{"compound": "tetragonal LaAu2Ag2", "space_group": "I4/mmm", "method": "PET-OMat-S (machine-learned potential)", "E_f [eV atom⁻¹]": -0.46}
{"compound": "RuPt2", "space_group": "I4/mmm", "method": "TPSS", "remark": "doubtful: it includes the strain energy of another functional's geometry", "E_f [eV atom⁻¹]": 0.15}
{"compound": "orthorhombic TaPtAl", "space_group": "Imma", "method": "HSE06", "E_f [eV atom⁻¹]": -0.81}
{"compound": "tetragonal Sc3Ru2Tl", "space_group": "P4/mmm", "method": "HSE06", "E_f [eV atom⁻¹]": -0.69}
{"compound": "monoclinic Ba6BiSb2Br3", "space_group": "C2/m", "method": "PBEsol", "E_f [eV atom⁻¹]": -1.56}
{"compound": "monoclinic YZn2Si2", "space_group": "C2/m", "method": "LDA", "remark": "doubtful: it includes the strain energy of another functional's geometry", "E_f [eV atom⁻¹]": -0.40}
{"compound": "Ba3CaTe4", "space_group": "Cmmm", "method": "r2SCAN+D3(BJ)", "E_f [eV atom⁻¹]": -2.04}
{"compound": "tetragonal Cs2BaSrCl6", "space_group": "P4/m", "method": "PBEsol", "E_f [eV atom⁻¹]": -2.36}
{"compound": "trigonal Zn3SeTe2", "space_group": "P3m1", "method": "OFR2", "E_f [eV atom⁻¹]": -0.56}
{"compound": "tetragonal Hf2Ag", "space_group": "I4/mmm", "method": "r²SCAN", "E_f [eV atom⁻¹]": -0.11}
{"compound": "hexagonal LiBaAs", "space_group": "P-6m2", "method": "rev-vdW-DF2", "E_f [eV atom⁻¹]": -0.98}
{"compound": "orthorhombic Cd2HgZnSTe3", "space_group": "Amm2", "method": "LDA", "E_f [eV atom⁻¹]": -0.32}